Computed values

crystal & symmetry & system & method & result \\
\hline
ordered Sn₀.₁₂₅Si₀.₈₇₅ & Pm & +0.5% biaxial strain in the (001) plane & DFT-PBEsol & longest Si–neighbour distance in the first coordination sphere 2.576 Å; (001) out-of-plane strain -0.319 % \\
YScSi₂O₇ & C2 & +2% biaxial strain in the (001) plane & DFT-PBE & longest Si–neighbour distance in the first coordination sphere 1.658 Å; (001) out-of-plane strain -2.064 % \\
ordered Hf₀.₅Zr₀.₅VSi₂ & Pmm2 & at 2.5 GPa & DFT-r2SCAN & longest Si–neighbour distance in the first coordination sphere 3.005 Å; dilatation ΔV/V -1.642 % \\
α-zirconium monosilicide & - & +1.5% biaxial strain in the (010) plane & DFT-PBE & longest Si–neighbour distance in the first coordination sphere 2.979 Å; (010) out-of-plane strain -1.155 % \\
ordered Ge₀.₃Si₀.₇ & Imm2 & -0.8% biaxial strain in the (001) plane & DFT-PBEsol & longest Si–neighbour distance in the first coordination sphere 2.387 Å; (001) out-of-plane strain 0.628 % \\
X1-LSO & - & -1.5% biaxial strain in the (001) plane & DFT-PBE & longest Si–neighbour distance in the first coordination sphere 1.676 Å; (001) out-of-plane strain 1.531 % \\
Ti₇NiSi₈ & Cm & -4.5% biaxial strain in the (001) plane & DFT-PBE & longest Si–neighbour distance in the first coordination sphere 3.219 Å; (001) out-of-plane strain 5.873 % \\
HfNiSi₂ & Pmm2 & - & DFT-PBEsol & longest Si–neighbour distance in the first coordination sphere 3.018 Å \\
ordered Sn₀.₂₅Ge₀.₂₅Si₀.₅O₂ & Cmm2 & -2% uniaxial strain along [100] & DFT-PBE & longest Si–neighbour distance in the first coordination sphere 1.909 Å; mean ε_trans 0.266 % \\
ordered Sn₀.₁Si₀.₄Ge₀.₅ & Cm & -1% uniaxial strain along [001] & DFT-r2SCAN & longest Si–neighbour distance in the first coordination sphere 2.423 Å; mean ε_trans 0.159 % \\
GeSi₂O₆ & C222 & -1.6% uniaxial strain along [100] & DFT-PBE & longest Si–neighbour distance in the first coordination sphere 1.627 Å; mean ε_trans 0.558 % \\
HfCo2PdSi4 & Pm & -2.25% biaxial strain in the (010) plane & DFT-PBE & longest Si–neighbour distance in the first coordination sphere 3.097 Å; (010) out-of-plane strain 3.533 % \\
ZrTa3Si4 & Pmm2 & at 12 GPa & DFT (LDA) & longest Si–neighbour distance in the first coordination sphere 2.909 Å; dilatation ΔV/V -7.220 % \\
ordered Sn₀.₂₅Ge₀.₅Si₀.₂₅O₂ & Immm & +3% uniaxial strain along [001] & DFT-PBEsol & longest Si–neighbour distance in the first coordination sphere 2.045 Å; mean ε_trans -0.236 % \\
Sn2GeSi & Pmm2 & +0.75% biaxial strain in the (001) plane & DFT-PBEsol & longest Si–neighbour distance in the first coordination sphere 2.605 Å; (001) out-of-plane strain -0.688 % \\
ZrTaTi₂Si₄ & Pmmm & at 2 GPa & DFT-PBEsol & longest Si–neighbour distance in the first coordination sphere 2.934 Å; dilatation ΔV/V -1.372 % \\